Calculated properties

r²SCAN run on interstitial oxygen in low-density amorphous InGaZnO4 (5.53 g/cm³), at a site where it rests at charge 0 as a peroxide ion, with O bonded to Zn at 2.00 Å, In at 2.16 Å, and O bonded to Zn at 2.06 Å, Zn at 2.11 Å, In at 2.28 Å, Fermi level at the conduction band minimum, against ½O2 (remark: a learned potential made the glass; not checked against measurements, and a related check on crystals missed; one site in one model; includes a lasting rearrangement of the glass) finished: ΔE_f (charge -2) = -0.96 eV
r²SCAN ΔSCF on r²SCAN+rVV10 geometries run on Si(100)-(2×1) with every dimer capped by one OH and one H, the OH groups aligned on one side of the row, C atom (in a molecule with no bond to the surface; bonded to H, O and C) of intact adsorbed benzaldehyde, areal coverage of 0.85 per square nanometer (remark: not checked against measurements; the surface is metastable, as it has a lower form; at best metastable, as a reacted form is lower; less sure, as electrons probably drifted into a level that the hole pulls down; a charge-transfer final state, so the main line may lie higher) finished: core-level C 1s binding-energy shift (relative to C bonded to H, O and C in gaseous benzaldehyde) = -1.82 eV, final-state (screening) part of the C 1s shift (relative to C bonded to H, O and C in gaseous benzaldehyde) = -2.90 eV
r²SCAN+rVV10 run on zinc blende GaN co-doped with 16.7% Ca and 8.33% Nb on the cation sites, zero pressure, one Ga36Ca8Nb4N48 SQS finished: volume per cation = 24.97 Å3
PBEsol ΔSCF on r²SCAN+rVV10 geometries run on clean Pt(111), C atom (bonded to O and Mo, and to Pt of the surface; one of 3 alike) of intact adsorbed Mo(CO)6, areal coverage of 0.94 per square nanometer (remark: its lab check passed, but had no case like this; at best metastable, as a reacted form is lower) finished: C 1s core-level binding energy relative to E_F (calibrated against one experimental peak) = 286.04 eV
r²SCAN+rVV10//rev-vdW-DF2 run on reaction RuO(cymene)* → RuO* + cymene* on Ru(10-15), cymene: p-cymene (remark: the same calculation in rev-vdW-DF2 missed its lab check; a bond is so stretched that an adsorbate may be little more than its pieces) finished: forward activation barrier from the adsorbed reactant = 0.19 eV
transition-state theory with Eckart tunneling on PBE0-D3(BJ)//ωB97X-D3(BJ) run on gas-phase ligand-exchange reaction MoO2Br2 + Ga(CH3)3 → MoO2(CH3)Br + Ga(CH3)2Br (remark: not checked against measurements; overstated, as the saddle lies below the reactants) finished: log₁₀ of the second-order rate constant (cm³ molecule⁻¹ s⁻¹) in the infinite-pressure limit at 100 °C = -15.9, log₁₀ of the second-order rate constant (cm³ molecule⁻¹ s⁻¹) in the infinite-pressure limit at 200 °C = -15.8, log₁₀ of the second-order rate constant (cm³ molecule⁻¹ s⁻¹) in the infinite-pressure limit at 300 °C = -15.7, log₁₀ of the second-order rate constant (cm³ molecule⁻¹ s⁻¹) in the infinite-pressure limit at 400 °C = -15.6
r²SCAN+rVV10//rev-vdW-DF2 run on Co(Me-amd)2 adsorbed on Co/Si-terminated CoSi2(110), Me-amd: N,N'-dimethylacetamidinate (remark: the same calculation in rev-vdW-DF2 missed its lab check on binding energies; may be bound too weakly, as this method favours another spin) finished: harmonic Gibbs free energy of adsorption at 10 Pa and 200 °C = -1.72 eV, harmonic Gibbs free energy of adsorption at 10 Pa and 300 °C = -1.29 eV, harmonic Gibbs free energy of adsorption at 10 Pa and 400 °C = -0.88 eV
harmonic transition-state theory on RPBE//rev-vdW-DF2 run on reaction Al(CH3)3* → Al(CH3)2* + CH3* on Al-terminated θ-CuAl2(001) precovered with 3.8 (Cp) per nm², supercell area of 1.83 nm² (remark: the surface itself rearranges; an adsorbed state may be short-lived; the barrier may be far too high, as the path may not begin at the reactant's lowest pose; the layer rearranges into a higher form than its reference, and a lower one may exist; the search may have missed a lower arrangement of the layer) finished: log10 of the reverse rate constant in s⁻¹ at 300 °C, per site at unit coverages = 7.3
RPBE//rev-vdW-DF2 run on Al–ligand bond cleavage in Al(CH3CH(CH2)CH3)2* yielding Al(CH3CH(CH2)CH3)* and CH3CH(CH2)CH3* on the Al/Ru-terminated RuAl(110) slab finished: forward activation barrier from the adsorbed reactant = 0.14 eV
r²SCAN with HSE06 band edges run on Si2CN4 in No. 41, titanium-for-carbon substitution (Ti_C) (remark: less sure for a partly filled d or f shell; the carriers may be the host's own; a charge may not be stable; the host's gap may be too narrow; this method missed its lab check) finished: acceptor ionization energy (0/−1) = 4.26 eV, E_c − ε(0/−1) = 1.51 eV, ε(−1/−2) − E_v = 4.39 eV, E_c − ε(−1/−2) = 1.38 eV
ωB97X-D3(BJ) run on the gas-phase protolysis Rh(CH2CHCH2)(CO)2 + HBr → RhBr(CO)2 + CH3CHCH2 finished: S(products) − S(reactants) at 298 K and 1 bar = 44.1 J/(mol K), zero-point energy correction to the reaction enthalpy = 9.5 kJ/mol
rev-vdW-DF2 run on Si3H8 on the Si-terminated TiSi2(111) slab (Strukturbericht C54, initial I adatom density 5.9 per nm²), supercell area of 1.36 nm² (remark: it may split as it lands; the layer has a lower arrangement that the search missed) finished: length of the longest Si-H bond within the adsorbed species = 1.50 Å, Si–Si bond distance in the adsorbate = 2.35 Å
optB86b-vdW on r²SCAN geometries run on Ni2Al3 in No. 164, potassium-for-aluminum substitution (K_Al), lowest-energy inequivalent site, rich limits bounded by the elemental phases or spontaneous vacancy formation, competing compounds not considered (remark: not checked against measurements) finished: solution energy of K under Ni-rich conditions, relative to bulk K = 3.89 eV, solution energy of K under Al-rich conditions, relative to bulk K = 4.92 eV
HSE06 run on monoclinic HfO2 in P21/c, Ba on Hf's site next to Nb on Hf's site, charge -2, spin 1/2, about C1 symmetry, nucleus: O with 3 Hf at 2.02 to 2.38 Å, 1 O at 2.32 Å and 1 Nb at 2.38 Å, 2.38 Å from the atom with the most spin finished: ¹⁷O hyperfine coupling (A_xx + A_yy + A_zz)/3 = -0.69 MHz, ¹⁷O anisotropic hfi parameter (A∥ − a)/2 = -2.39 MHz, nuclear quadrupole coupling constant of ¹⁷O = 1.65 MHz, asymmetry parameter η = 0.73, spin density integrated over the atom's Voronoi cell = 0.023 electrons, p-projected spin magnetization within the atom's PAW sphere = 0.002 electrons
r²SCAN+rVV10 run on Zn-doped polar orthorhombic Hf0.5Zr0.5O2 (Pca2₁) with Zn on 3.12% of cation sites and charge-compensating vacancies on 1.56% of O sites, (111)-oriented film at +2% biaxial strain, single Zr16Hf15ZnO63 special quasirandom structure finished: volumetric mass density = 7.878 g/cc, effective phonon frequency of the polar modes = 281 1/cm
transition-state theory on r²SCAN+rVV10 run on H monomer on Mo(100) (remark: this method missed its lab check on barriers; the search for paths was incomplete; the slab's magnetism may be an artefact; the prefactor is assumed, and may be tenfold off) finished: site-to-site jump frequency per path along the easiest direction at 25 °C = 2.1e+08 s⁻¹, site-to-site jump frequency per path along the easiest direction at 100 °C = 2.1e+09 s⁻¹, site-to-site jump frequency per path along the easiest direction at 250 °C = 3.1e+10 s⁻¹, site-to-site jump frequency per path along the easiest direction at 400 °C = 1.5e+11 s⁻¹
LAK on r²SCAN geometries run on amorphous In-Zn mixed oxide with a molar In-to-Zn ratio of 5:1, In atom (bonded to 6 O at 2.06 to 2.50 Å), non-defective cell, melt-quench realization 7 (remark: such values missed their lab check, which had only other elements; a learned potential made the glass) finished: ¹¹⁵In quadrupolar coupling constant C_Q = 281 MHz
rev-vdW-DF2 run on surface reaction Si3H8* → SiH3SiH2SiH2* + H* on silicon-terminated Mo3Si(110) precovered with 3.0 CO/nm², supercell area of 1.35 nm² (remark: this method missed its lab check on clean surfaces' barriers; it may split as it lands) finished: forward activation barrier from the adsorbed reactant = 0.23 eV
PBEsol on r²SCAN+rVV10 geometries run on shorted FeCAP made of (111)-oriented Pca21 ZrO2 and Ru(0001) electrodes, 6 cation planes thick, hcp Ru strained to fit the film, abrupt single-domain model, polarization counted from cubic fluorite, with 1 O removed for each outermost cation at its top interface, polarized toward the top interface (remark: not checked against measurements) finished: through-thickness electric field in the film (positive along P, negative against it) = -1.8 MV/cm
r²SCAN-D4/SMD//B3LYP-D4 run on the aqueous cleavage of the Si-O bond of SiF3-OH by water (helped by H3PO4), 3 further explicit waters, etchant at 1 mol/L, associative path (remark: this method missed its lab check) finished: Gibbs energy change ΔG for forming the prereaction complex from the separated reactants at 25 °C = 0.4 kJ/mol, free energy of the Si–O bond-forming transition state TS1 relative to the isolated reactants at 25 °C = 31.3 kJ/mol, free energy of intermediate 1 (adduct) at 25 °C with respect to the separated reactants = 12.5 kJ/mol, Gibbs free energy of TS2 (2 H transfers) relative to the separated reactants at 25 °C = 9.0 kJ/mol, G(INT2, adduct) − G(separated reactants) at 25 °C = 2.0 kJ/mol, ΔG(INT3, adduct) vs. separated reactants at 25 °C = 10.7 kJ/mol
r²SCAN run on amorphous In-Ga mixed oxide with a molar In-to-Ga ratio of 1:5, O atom (bonded to 3 Ga; 2.96 Å from the defect) at an O vacancy with one H 4.1 Å away (charge +1; as H on metal; the missing O was bonded to 3 Ga; the metals nearest to the vacant site are Ga at 2.2 Å, Ga at 2.6 Å, Ga at 2.9 Å, Ga at 3.1 Å and Ga at 3.1 Å) (remark: not checked against measurements; a learned potential made the glass; without the cell's charged background, about 0.2 eV higher per unit of positive charge; with the core hole its sign may differ) finished: initial-state chemical shift of the O 1s binding energy from its mean in the defect-free film = 0.26 eV, change in the atom's initial-state O 1s binding energy on introducing the defect = 0.15 eV
DD-PBE0 + transition-state theory with r²SCAN prefactors run on an O vacancy in amorphous In-Hf-Zn oxide (In:Hf:Zn = 3:1:2), mean over sites (remark: a learned potential made the glass; not checked against measurements; leaves out hops that are too fast for the theory, which lowers the mean) finished: log₁₀ Γ_v (Γ_v in s⁻¹), minimum-barrier vacancy hop, charge +2, T = 250 °C = 7.4, log₁₀ Γ_v (Γ_v in s⁻¹), minimum-barrier vacancy hop, charge +2, T = 400 °C = 8.6
r²SCAN+rVV10 on rev-vdW-DF2 geometries run on bare AlN(10-10) surface, ordered monolayer of the phosphonic acid C6H7O3P (R-PO(OH)2 → RPO3H* + H*, R = phenyl, H* on a surface anion), packing density 2.59 molecules/nm², 2 per supercell (remark: not checked against measurements; protons moved, so the layer isn't quite the equation's product) finished: reaction energy per molecule relative to the uncoated surface and gas-phase molecules (negative = favorable) = -7.06 eV
HISS run on α-Al2O3 in No. 167, tungsten interstitial (W_i), spin state with total moment 2 μB for defect charge +2 and 1 μB for defect charge +1 (remark: from an extrapolated curve; such barriers missed their lab check, and real ones can be far lower) finished: height of the crossing point above the initial-state minimum in the configuration coordinate diagram, electron capture at q = +2 = 0.94 eV
B3LYP-D4/C-PCM with no outer waters run on aqueous [Zn(C6H6NO6)(H2O)2]⁻, distorted octahedral, singlet, ligand bound by 1 amine N and 3 carboxyl O; ligand, in any protonation state: nitrilotriacetate finished: bond length r(O-H) at the H bearing the most positive charge = 0.971 Å, zero-point energy correction = 471.7 kJ/mol, co-ordination number of the zinc centre = 6
HSE06 on r²SCAN geometries run on amorphous phase of In-Ga-Zn-O with 1:2:1 cation stoichiometry, hydroxyl's O at an O vacancy holding two H (charge +2) (remark: such values missed their lab check; a learned potential made the glass; some sites include a lasting rearrangement of the glass) finished: mean absolute nuclear quadrupole coupling constant C_Q of oxygen-17 across 8 sites = 5.83 MHz, ¹⁷O NMR quadrupolar coupling magnitude abs(C_Q), lowest of 8 sites = 4.29 MHz, 8-site maximum of the magnitude of C_Q = eQV_zz/h for O-17 = 6.76 MHz, 1σ spread in the magnitude of C_Q(¹⁷O) across 8 sites = 0.74 MHz
RPBE//r²SCAN+rVV10 run on PbF2 (β polymorph), (111) surface, reaction Pb* + TMEDA(g) → Pb(TMEDA)* (TMEDA = tetramethylethylenediamine) at a top Pb atom (originally bonded to 7 F), 1.35 nm² supercell (remark: not checked against measurements) finished: reaction energy ΔE for taking up the ligand = 0.20 eV
harmonic transition-state theory on RPBE//rev-vdW-DF2 run on the reaction Ta(CH3)3Cl2* → Ta(CH3)2Cl2* + CH3* on Al-terminated Al3Ta(110) precovered with 7.2 CH3 per nm², 1.4 nm² cell (remark: the layer has a lower arrangement that the search missed; the barrier may be too high, as the path starts above the reactants' lowest state; the layer rearranges into a higher form than its reference, and a lower one may exist; a lower path may have been missed; only an estimate, as no saddle converged; may be too fast, as any rise to the separated fragments isn't counted; DFT didn't follow the whole path) finished: common logarithm of the reaction probability per surface collision from the gas phase at 300 °C, layer blocking not included = -22.8
a mean-field microkinetic model on rev-vdW-DF2 (worse than guessing on published processes) run on Cu thermal ALD process [CuI]3/(CH3)2NNH2 on Cu(111), doses: 10 Pa for 2 s then 100 Pa for 10 s, with 5 s purges (remark: this model missed its lab check; growth may be false or begin too cold, as the functionals may put it too far downhill; no growth of Cu; growth may be false, as a reactant would probably just condense) finished: net growth per cycle (GPC) of Cu at 100 °C = 0.00 atoms/nm²
r²SCAN run on MoP in No. 187, WC structure, sheared on the (0001) plane in the [2-1-10] direction, all other stresses zero finished: length of the most stretched Mo–P bond at 17.5% shear strain = 2.689 Å, length of the most stretched Mo–P bond at 21% shear strain = 2.745 Å
PBEsol run on Cr at the Cu(111)/TiN(111) coincidence interface with Ti-terminated TiN, one impurity atom per 0.66 nm², near-coincidence match of 4:3 surface cells, in-plane rotation 30°, misfit accommodated by straining TiN -2.4% and -2.4% (remark: not checked against measurements; an idealized interface, with no sites tried inside the TiN) finished: ΔE_seg for the most stable segregation site, bulk Cu substitutional reference (negative = attractive) = -0.18 eV
r²SCAN run on InP in No. 216, In-site Ti in the core of the 30° In-core Shockley partial, Burgers vector 1/6⟨112⟩, line along ⟨110⟩, glide plane (111), core structure: glide set, with its core atoms paired along the line, one defect per 16.7 Å of line finished: nearest-neighbour distance of Ti in the bulk, charge state 0 = 2.46 Å, net charge on the titanium atom from Löwdin population analysis, for the bulk defect with total charge 0 = 0.94 e, m_Hirshfeld(Ti) in the bulk, q = 0 = 0.85 μB, relaxation volume in the bulk, charge state 0 = -6.0 Å3